Calculated properties

[DFT (PBEsol)] Pt-Ni compound Pt3Ni4 (R-3m), point defect Ir_Pt (next to 3 Ni and 9 Pt), x_Ir = 16.7%: density of states N(E) averaged over approximately E_F ± 0.4 eV = 1.523 states/eV per atom, spin polarization ratio near the Fermi energy = -41.29 %, total spin moment per cell = 5.576 Bohr magnetons, highest spin magnetic moment among all atomic sites = 0.725 Bohr magnetons
[r2SCAN+rVV10] barium silver copper fluoride BaAg2CuF8 (I-4): density of states N(E) averaged over approximately E_F ± 0.4 eV = 0.237 states/eV per atom, spin polarization ratio near the Fermi energy = 8.79 %, highest spin magnetic moment among all atomic sites = 0.737 Bohr magnetons
[DFT (PBEsol)] tantalum zinc gallium carbide Ta4ZnGaC2 (P-6m2), point defect Sn_Ga, sublattice concentration 1/4: density of states N(E) averaged over approximately E_F ± 0.4 eV = 0.381 states/eV per atom
[DFT (PBEsol)] Y-Sn-Bi compound Y8Sn5Bi (I-4), point defect V_Sn (q = 0) (site 2 of 2), 28 atoms per supercell: density of states N(E) averaged over approximately E_F ± 0.4 eV = 0.819 states/eV per atom
[DFT (r2SCAN)] Zr4BN3 (Pm-3m), neutral B vacancy, 32-atom cell: density of states N(E) averaged over approximately E_F ± 0.4 eV = 0.296 states/eV per atom
[DFT (r2SCAN)] calcium zinc gallium germanide Ca2Zn3GaGe4 (C222): density of states N(E) averaged over approximately E_F ± 0.4 eV = 0.198 states/eV per atom
[DFT (PBEsol)] Mn-Co-Ni compound Mn4Co5Ni (P4/mmm): density of states N(E) averaged over approximately E_F ± 0.4 eV = 1.218 states/eV per atom, spin polarization ratio near the Fermi energy = 17.51 %, highest spin magnetic moment among all atomic sites = 2.711 Bohr magnetons
[r2SCAN+SOC] Sr2Ag (C2/m), K substituting for Sr (3-fold site), 1 in 24: density of states N(E) averaged over approximately E_F ± 0.4 eV = 0.773 states/eV per atom
[mBEEF] lanthanum platinum tin phosphide LaPt2SnP (Cmme), point defect As_P, sublattice concentration 1/6 (remark: doubtful: the average over energy may be far from the value at the Fermi level itself, and can even change the other way): density of states N(E) averaged over approximately E_F ± 0.4 eV = 0.458 states/eV per atom
[MVS] iron palladium phosphide FePdP (P4/nmm): density of states N(E) averaged over approximately E_F ± 0.4 eV = 0.939 states/eV per atom
[DFT (PBEsol)] Mo4GaGeC2 (P-6m2), Si substituting for Ge, 1 in 4: density of states N(E) averaged over approximately E_F ± 0.4 eV = 0.562 states/eV per atom
[MS2] calcium rhodium palladium germanide Ca2RhPd3Ge4 (P-4m2), point defect V_Ca (q = 0), 40 atoms per supercell: density of states N(E) averaged over approximately E_F ± 0.4 eV = 0.441 states/eV per atom
[r2SCAN+SOC] Sr-Y-Pt compound Sr3YPt8 (Cm): density of states N(E) averaged over approximately E_F ± 0.4 eV = 0.574 states/eV per atom
[DFT (PBEsol)] cobalt nickel boride CoNi3B2 (Fmm2): density of states N(E) averaged over approximately E_F ± 0.4 eV = 0.773 states/eV per atom, spin polarization ratio near the Fermi energy = -16.34 %, highest spin magnetic moment among all atomic sites = 0.583 Bohr magnetons
[r2SCAN+SOC] Ti5Ge3 (P-31m), In substituting for Ge, 1 in 18: density of states N(E) averaged over approximately E_F ± 0.4 eV = 0.680 states/eV per atom
[DFT (r2SCAN)] Ti-Nb-Ru-Al compound Ti2NbRu6Al3 (P-3m1), point defect Ta_Nb, sublattice concentration 1/4: density of states N(E) averaged over approximately E_F ± 0.4 eV = 0.687 states/eV per atom